[rMS-RPBEl] rhombohedral ZrNb3C3 (R3m), titanium-for-zirconium substitution, 1 out of 4: density of states within about 0.4 eV of the Fermi energy = 0.546 states/eV per atom
[LDA] triclinic Be2H3BO5 (P1), 2D sheet, 1L (remark: doubtful: it includes the strain energy of another functional's geometry): ΔHf = -2.13 eV/atom
[PBEsol] tetragonal TiCo3(100) surface (I4/mmm), 3.6 Å thick film: density of states within about 0.2 eV of the Fermi energy = 1.584 states/eV per atom, near-EF spin polarization = -46.88 %, maximum atom-resolved spin moment = 1.185 Bohr magnetons
[rVV10] monoclinic AlGa3Sn4Te4 (Pm): ΔHf = -0.17 eV/atom
[HSE06] Hf2TiGeO8 (Pmmm), Zr substituting for Ti, 1 in 4: calculated widest gap in the density of states around EF = 3.498 eV, calculated occupied-unoccupied gap = 3.498 eV
[r2SCAN] orthorhombic Co21Ni2Pt (Immm): crystal density = 9.734 g/cm3, ⟨dNN⟩ = 2.463 Å, cell parameter a = 4.998 Å, length of lattice vector b = 7.053 Å, length of lattice vector c = 15.00 Å, mean interatomic distance between platinum and its 12 nearest neighbouring atoms = 2.542 Å
[r2SCAN] PdAu6Sn (P-6m2), Pb substituting for Sn, 1 in 6: substitution energy E_sub = 0.37 eV
[HSE06] BaMgAgGa (R3m), (11-20) surface, 4.7 Å film: density of states within about 0.2 eV of the Fermi energy = 0.466 states/eV per atom